Calculated properties

ZnBa [No. 166] by MS2 → formation energy per atom -0.14 eV per atom
Ga3AlTa4B4 [No. 8] by MACE-MPA-0 (machine-learned potential) → formation energy per atom -0.47 eV per atom
ZrPdSi [Pnma] by DFT-HSE06 (remark: doubtful: it includes the strain energy of another functional's geometry) → formation energy per atom -1.16 eV per atom
CuMgF4 [No. 14] by DFT (LDA) (remark: doubtful: it includes the strain energy of another functional's geometry) → formation energy per atom -2.72 eV per atom
Zn2Sn2Se3Te [No. 8] by DFT-r2SCAN → formation energy per atom -0.48 eV per atom
PbSn4SeTe4 [I4mm] by SG4 → formation energy per atom -0.33 eV per atom
CoAuS2 [No. 166] by DFT-PBEsol → formation energy per atom -0.43 eV per atom
In4ScN5 [No. 87] by DFT-HSE06 → formation energy per atom -0.17 eV per atom
PdNiTi2 [No. 99] by SCAN (remark: doubtful: it includes the strain energy of another functional's geometry) → formation energy per atom -0.44 eV per atom
VMn3Se8 [No. 164] by vdW-DF-cx (remark: doubtful: it includes the strain energy of another functional's geometry) → formation energy per atom -0.49 eV per atom
Ag2Rh3Sb [No. 164] by r2SCAN+D3(BJ)-ATM+SOC → formation energy per atom -0.07 eV per atom
Zn2Ca3Ba [No. 99] by PET-OMat-S (machine-learned potential) → formation energy per atom -0.15 eV per atom
Al3PdSc3Si2 [No. 189] by rSCAN (remark: doubtful: it includes the strain energy of another functional's geometry) → formation energy per atom -0.86 eV per atom
Sc2SnTe [R3m] by MS0 → formation energy per atom -0.87 eV per atom
AgCaSb [No. 216] by RPA@r2SCAN → formation energy per atom -0.69 eV per atom
ZnCd4S4Te [No. 119] by DFT-r2SCAN → formation energy per atom -0.76 eV per atom
TaTiRh4Al6 [I4/mmm] by DFT-PBEsol → formation energy per atom -0.83 eV per atom
Ga2Ag2S3Te [No. 5] by MS2 (remark: doubtful: it includes the strain energy of another functional's geometry) → formation energy per atom -0.41 eV per atom
Pt2Si2S3O3 [No. 8] by DFT-PBEsol (remark: doubtful: it includes the strain energy of another functional's geometry) → formation energy per atom -1.05 eV per atom
Cd3HgS2Te2 [R3m] by DFT-PBEsol → formation energy per atom -0.39 eV per atom
Sc5GaN6 [P2/m] by LAK (remark: doubtful: it includes the strain energy of another functional's geometry) → formation energy per atom -1.75 eV per atom
W2ZrS2Se4 [No. 164] by optB88-vdW → formation energy per atom -0.73 eV per atom
Ir2Zn3 [R-3m] by DFT-HSE06 → formation energy per atom -0.10 eV per atom
Hf2V2CN2 [Imm2] by r2SCAN+SOC → formation energy per atom -1.09 eV per atom